Compound, Space group, System, Theory, Result
AgPdH3, P6_3/mmc, -, MACE-MPA-0 (machine-learned potential), second-order elastic constant C11 65.60 GPa; second-order elastic constant C12 69.27 GPa; second-order elastic constant C13 44.90 GPa; second-order elastic constant C33 289.4 GPa; second-order elastic constant C44 8.78 GPa
Ca2Y2AgAuSe2Te4, Amm2, -, vdW-DF3-opt1, calculated bandgap energy 0.8 eV
Zr3Co, Cmcm, +0.75% shear strain between [010] and [001], DFT-PBEsol, density of states within about 0.2 eV of the Fermi energy 1.137 states/eV per atom; strain energy E_s 0.143 meV atom⁻¹; τ 0.322 GPa
CaBe2P2, P-3m1, -, DFT-HSE06, calculated E_g (direct) 2.207 eV